Formula, Space group, Theory, Remark, Result
rhombohedral Ag6ZnGa8, "R-3, #148", r2SCAN meta-GGA, -, mean Bader basin volume (Ag) 19.0 Å³; mean Bader basin volume (Zn) 16.4 Å³; mean Bader basin volume (Ga) 17.8 Å³
Ca2TaPt3Si4, P-4m2, r2SCAN meta-GGA, -, interband ε2 (0.5 eV) 45; interband ε2 (0.75 eV) 34; interband ε2 (1 eV) 25; interband ε2 (1.25 eV) 28; interband ε2 (1.5 eV) 20; interband ε2 (2 eV) 18
rhombohedral WMo3, "R-3m, #166", r2SCAN meta-GGA, -, mean Bader basin volume (W) 16.8 Å³; mean Bader basin volume (Mo) 15.4 Å³
orthorhombic BaHf2CuP4, "Cmcm, #63", r2SCAN meta-GGA, -, "band centre from the Fermi level (filled shells, P 3p) -2.67 eV"
YZrTaN3, P21/m, r2SCAN meta-GGA, -, interband ε2 (0.5 eV) 28; interband ε2 (0.75 eV) 24; interband ε2 (1 eV) 14; interband ε2 (1.25 eV) 11; interband ε2 (1.5 eV) 13; interband ε2 (2 eV) 7.8
tetragonal Ta4FeZn, "P4/mcc, #124", r2SCAN meta-GGA, -, field gradient Vzz (Zn) 2.29 ×10²¹ V/m²; field gradient's asymmetry (Zn) 0.00; quadrupole coupling size (Zn) 6.76 MHz; highest NQR line (Zn) 2.03 MHz
monoclinic Ba8IrF2, "C2/m, #12", r²SCAN+rVV10, "metallic, and in good metals electrons carry most of the heat", bulk over shear modulus 2.02; longitudinal sound speed 2.17 km/s; transverse sound speed 1.19 km/s; mean sound speed 1.32 km/s; Debye temperature 108 K; minimum lattice thermal conductivity 0.19 W/(m K)
tetragonal TlSrLaCuO5, "P4mm, #99", r2SCAN meta-GGA, -, energy above hull 3 meV/atom; cohesive energy 5.00 eV/atom; density 7.58 g/cm³; formation energy with spin-orbit coupling -2.116 eV/atom
cubic Rb2InPuO6, "Fm-3m, #225", r2SCAN meta-GGA, -, nearest neighbours (Pu–O) 2.01 Å; nearest neighbours (In–O) 2.19 Å; nearest neighbours (Rb–O) 2.97 Å
rhombohedral MgCdO2, "R3m, #160", r2SCAN meta-GGA, -, bulk over shear modulus 3.71; longitudinal sound speed 5.48 km/s; transverse sound speed 2.44 km/s; mean sound speed 2.76 km/s; Debye temperature 341 K; minimum lattice thermal conductivity 1.0 W/(m K)
orthorhombic La3Ge3Si2, "Cmcm, #63", r2SCAN meta-GGA, -, volume 24.2 Å³ per atom
triclinic TlSnS3, "P-1, #2", r²SCAN+rVV10 shifted to the HSE06 gap, -, calculated onset above band gap 0.34 eV; onset of direct absorption at 10 per μm 2.92 eV; direct absorption at 589 nm 0.00 per μm; efficiency of an ideal solar cell 0.5 μm thick by direct absorption 12.6 %
Ag2Mg2F7, Fd-3m, r2SCAN meta-GGA, -, permittivity at 633 nm (ε1) 1.9; permittivity at 633 nm (ε2) 0.16
Ta4CrMn, P4/mmm, r2SCAN meta-GGA, -, states at the Fermi level per eV per atom of its element (Ta 5d) 0.43; states at the Fermi level per eV per atom of its element (Cr 3d) 0.98; states at the Fermi level per eV per atom of its element (Mn 3d) 0.39
rhombohedral Ba2CaB6O12, "R-3, #148", r2SCAN meta-GGA, -, mean Bader charge (Ba) 1.69 e; mean Bader charge (Ca) 1.65 e; mean Bader charge (B) 2.41 e; mean Bader charge (O) -1.62 e
Tl2DyInI6, R3, r²SCAN+rVV10, -, mean Bader charge (Tl) 0.63 e; mean Bader charge (Dy) 1.89 e; mean Bader charge (In) 0.66 e; mean Bader charge (I) -0.64 e